Calculated properties

Crystal, System, Method, Remark, Result
OH-terminated α-cristobalite SiO₂(101) with 4.9 OH nm⁻² as single silanols, "reaction O-TiBr3* + H2O → O-TiBr2(OH)* + HBr (co-reactant's ligand exchange; following O-H* + TiBr4 → O-TiBr3* + HBr; the grafted Ti is bonded to one O of the surface), 1.63 nm² cell", transition-state theory on HSE06-D3(BJ)//r2SCAN+rVV10, r2SCAN+rVV10 missed its lab check on barriers; the products lie above the transition state, "log10 of the rate constant of crossing the barrier in s⁻¹ (from the adsorbed state, 400 °C) 6.1"
β-Si₃N₄(0001) functionalized with 6.0 NH₂ and 6.0 NH per square nanometer, "reaction N-H* + N-Al(NH2)2* → (N)2Al(NH2)* + NH3 (condensation; following N-H* + AlMe3 → N-AlMe2* + CH4 and then N-AlMe2* + NH3 → N-AlMe(NH2)* + CH4 and then N-AlMe(NH2)* + NH3 → N-Al(NH2)2* + CH4; the grafted Al is bonded to one N and two NH2 of the surface), 1.50 nm² cell", transition-state theory on HSE06-D3(BJ)//r2SCAN+rVV10, not checked against measurements; the products lie above the transition state, log10 of the rate constant of crossing the barrier in s⁻¹ (100 °C) 6.4; log10 of the rate constant of crossing the barrier in s⁻¹ (200 °C) 7.8; log10 of the rate constant of crossing the barrier in s⁻¹ (300 °C) 8.7; log10 of the rate constant of crossing the barrier in s⁻¹ (400 °C) 9.4